Simulation summary

Calculations on KCr2F7 (potassium chromium fluoride) [Imma] with r2SCAN+U yield a calculated density of 3.24 g cm⁻³ and an energy relative to competing phases of 23 meV atom⁻¹. Calculations on the Cr-Pd-Pt compound CrPdPt [P4/mmm] with GGA-PBE yield a calculated density of 13.32 g cm⁻³, an energy relative to competing phases of 0 meV atom⁻¹, a cohesive energy per atom of 4.68 eV atom⁻¹ and a DOS(EF) of 1.12 per eV per atom. Calculations on Lu2H2TeSe [Pmc21] with rev-vdW-DF2 yield a calculated density of 9.22 g cm⁻³ and an energy relative to competing phases of 19 meV atom⁻¹. With r2SCAN+rVV10, we obtain for Cs2PdSe4 (cesium palladium selenide) [I-42d] a calculated density of 4.92 g cm⁻³, an energy relative to competing phases of 173 meV atom⁻¹ and a cohesive energy per atom of 3.09 eV atom⁻¹. Calculations on Cs2Pb2O3 (cesium lead oxide) [I213] with r²SCAN yield a calculated density of 6.36 g cm⁻³, an energy relative to competing phases of -52 meV atom⁻¹ and a cohesive energy per atom of 3.61 eV atom⁻¹. Calculations on K2Cd2O3 [P21/c] with r²SCAN yield a calculated density of 4.58 g cm⁻³, an energy relative to competing phases of 0 meV atom⁻¹ and a cohesive energy per atom of 3.05 eV atom⁻¹. With GGA-PBE, we obtain for K2PtO3 (potassium platinum oxide) [C2/m] a calculated density of 6.08 g cm⁻³, an energy relative to competing phases of 68 meV atom⁻¹ and a cohesive energy per atom of 3.73 eV atom⁻¹. Calculations on ordered Ge1.5Si0.5I3 [P3m1] with r2SCAN+rVV10 yield a calculated density of 4.91 g cm⁻³, an energy relative to competing phases of 54 meV atom⁻¹ and a cohesive energy per atom of 2.81 eV atom⁻¹. Calculations on half-Heusler MgAuSn [F-43m] with r²SCAN yield a calculated density of 8.46 g cm⁻³, an energy relative to competing phases of -66 meV atom⁻¹, a cohesive energy per atom of 3.27 eV atom⁻¹ and a DOS(EF) of 0.33 per eV per atom. With r2SCAN+rVV10, we obtain for Na2MgSnS4 (sodium magnesium tin sulfide) [I-4] a calculated density of 2.65 g cm⁻³ and a cohesive energy per atom of 3.64 eV atom⁻¹. Experimentally, Li2CrO4 (phenacite structure, R-3) has a density of 2.426 g/cm³. With GGA-PBE, we obtain for Li2CrO4 (lithium chromium oxide) [Pmn21] a calculated density of 2.33 g cm⁻³, an energy relative to competing phases of 17 meV atom⁻¹ and a cohesive energy per atom of 4.89 eV atom⁻¹. Calculations on Be5P4N10 [P-4] with GGA-PBE yield a calculated density of 3.24 g cm⁻³, an energy relative to competing phases of 74 meV atom⁻¹ and a cohesive energy per atom of 5.28 eV atom⁻¹. With r2SCAN+U, we obtain for SrCoO2 (strontium cobalt oxide) [Cmcm] a calculated density of 5.39 g cm⁻³. Calculations on the Ta-Co-Ni compound Ta4CoNi [I422] with r²SCAN yield a calculated density of 15.15 g cm⁻³, an energy relative to competing phases of -3 meV atom⁻¹, a cohesive energy per atom of 7.09 eV atom⁻¹ and a DOS(EF) of 0.96 per eV per atom. Calculations on CeCo3P2 [P6/mmm] with r²SCAN yield a calculated density of 7.66 g cm⁻³, a cohesive energy per atom of 4.82 eV atom⁻¹ and a DOS(EF) of 0.75 per eV per atom. With r2SCAN+D4, we obtain for NbSeI3 [C2/c] a calculated density of 5.28 g cm⁻³ and an energy relative to competing phases of 2 meV atom⁻¹. Calculations on VTcF6 (vanadium technetium fluoride) [Fm-3m] with r2SCAN+U yield a calculated density of 3.49 g cm⁻³. In experiments on LaRhO3 (Pnma), the density is 7.866 g/cm³ (perovskite, from unit-cell volume). Calculations on LaRhO3 (lanthanum rhodium oxide) [Pnma] with r²SCAN yield a calculated density of 7.68 g cm⁻³, an energy relative to competing phases of -70 meV atom⁻¹ and a cohesive energy per atom of 5.97 eV atom⁻¹. With GGA-PBE, we obtain for OsB (osmium boride) [P-6m2] a calculated density of 15.98 g cm⁻³, an energy relative to competing phases of -25 meV atom⁻¹, a cohesive energy per atom of 7.56 eV atom⁻¹ and a DOS(EF) of 0.28 per eV per atom. Experiment gives MnHfF6 (Fm-3m) a density of 4.25 g/cm³ (X-ray density, X-ray powder diffraction). Calculations on MnHfF6 [Pmn21] with r2SCAN+U yield a calculated density of 6.48 g cm⁻³ and an energy relative to competing phases of 3 meV atom⁻¹. With GGA-PBE, we obtain for FeCoB (iron cobalt boride) [Ima2] a calculated density of 7.83 g cm⁻³, an energy relative to competing phases of 3 meV atom⁻¹, a cohesive energy per atom of 5.69 eV atom⁻¹ and a DOS(EF) of 0.62 per eV per atom. With r²SCAN, we obtain for the Mg-Ni-Ir-Ga compound MgNiIrGa [F-43m] a calculated density of 10.65 g cm⁻³, a cohesive energy per atom of 4.50 eV atom⁻¹ and a DOS(EF) of 0.32 per eV per atom. With r2SCAN+rVV10, we obtain for Cs2LiLuF6 [Fm-3m] a calculated density of 5.70 g cm⁻³. With GGA-PBE, we obtain for BiSeCl [Pnma] a calculated density of 5.59 g cm⁻³, an energy relative to competing phases of 19 meV atom⁻¹ and a cohesive energy per atom of 2.87 eV atom⁻¹. With r²SCAN, we obtain for Ag2Bi2SeS3 [R-3m] a calculated density of 7.28 g cm⁻³, an energy relative to competing phases of 16 meV atom⁻¹ and a cohesive energy per atom of 3.02 eV atom⁻¹. With r²SCAN, we obtain for RbNa2Zn3As3 (rubidium sodium zinc arsenide) [P63/mmc] a calculated density of 4.29 g cm⁻³, an energy relative to competing phases of 0 meV atom⁻¹ and a cohesive energy per atom of 2.32 eV atom⁻¹. Calculations on CsRbCd2I6 [P63/mmc] with r2SCAN+rVV10 yield a calculated density of 4.83 g cm⁻³, an energy relative to competing phases of 41 meV atom⁻¹ and a cohesive energy per atom of 2.40 eV atom⁻¹. Experiment gives FePO4 (P3121) a density of 3.02 g/cm³ (α, trigonal). Calculations on α-quartz-type FePO4 with r²SCAN yield a calculated density of 3.01 g cm⁻³, an energy relative to competing phases of 10 meV atom⁻¹ and a cohesive energy per atom of 5.34 eV atom⁻¹. With r2SCAN+rVV10, we obtain for Cs2Tl4SbF9 [Cm] a calculated density of 6.91 g cm⁻³, an energy relative to competing phases of 38 meV atom⁻¹ and a cohesive energy per atom of 3.71 eV atom⁻¹. Calculations on CsYbBr3 (cesium ytterbium bromide) [Pnma] with r2SCAN+rVV10 yield a calculated density of 5.06 g cm⁻³, an energy relative to competing phases of -30 meV atom⁻¹ and a cohesive energy per atom of 3.67 eV atom⁻¹. Calculations on YCd2 [P4/mmm] with r²SCAN yield a calculated density of 7.12 g cm⁻³, a cohesive energy per atom of 2.37 eV atom⁻¹ and a DOS(EF) of 0.634 per eV per atom. With r²SCAN, we obtain for Heusler Ni2TaAl a calculated density of 10.34 g cm⁻³, an energy relative to competing phases of 13 meV atom⁻¹, a cohesive energy per atom of 5.69 eV atom⁻¹ and a DOS(EF) of 0.51 per eV per atom.